An O vacancy holding one H (charge 0; as H on metal; the missing O was bonded to 2 In and 1 Ga; nearest metals Ga at 1.8 Å, In at 2.3 Å, Zn at 2.9 Å, In at 3.0 Å and Ga at 3.1 Å) in InGaZnO4 in a low-density amorphous state at 4.75 g/cm³ was studied in LAK on r2SCAN geometries (remark: not checked against measurements; a learned potential made the glass; this form is never the stable one in HSE06), where its standard deviation of the full EPR spectrum due to In, Ga and H hyperfine splittings equals 754.1 mT, its standard deviation of the full EPR spectrum due to In, Ga and H hyperfine splittings excluding the largest-contributing nucleus equals 19.8 mT and its effective fraction of the ~170-atom cell over which the spin is delocalised (participation ratio) equals 0.020.